DFT results

Calculations on R8 germanium (space group No. 148) (+3% biaxial strain in the (0001) plane, other dimensions held) with PBE yield a calculated bandgap of 0.00 eV. Calculations on ordered Ge0.4Si0.6 (space group No. 166) with PET-OMat-S (machine-learned potential) yield a volume per atom of 21.6 Å3/atom. Calculations on thiospinel nickel cobalt sulphide (+1.5% biaxial strain in the (001) plane) with PBEsol yield a density of electronic states g(E) within roughly 0.4 eV on either side of the Fermi level of 0.542 states/eV per atom, a ΔE vs. the undeformed cell of 4.585 meV/atom and a direction-averaged in-plane stress σ_ip (positive for tension) of 3.506 GPa. Calculations on Cl6GeK2Sn (space group No. 6) with LDA yield an electron effective mass m* of 0.83 mₑ. With PBE, we obtain for mercury(II) sulfide (HgS) (space group No. 186) (started as P63mc (form 1)) (remark: doubtful: it includes the strain energy of another functional's geometry) a formation enthalpy of -0.16 eV per atom. Experiment gives HgS (P3121) a formation enthalpy of -58.16 kJ/mol (298 K, red form). With WC, we obtain for N3Nb2V (space group No. 71) (at 4.5 GPa) a net spin moment of 0.13 Bohr magnetons per atom. With PBEsol, we obtain for BaO8P2Sn (space group No. 12) (+2.4% uniaxial strain along [001], other dimensions held) a ΔE vs. the undeformed cell of 3.156 meV/atom and a uniaxial stress (tension positive) of 2.932 GPa. With AM05, we obtain for Al2Ba3Sn2 (space group No. 71) (+0.8% biaxial strain in the (001) plane) a density of electronic states g(E) within roughly 0.2 eV on either side of the Fermi level of 0.379 states/eV per atom.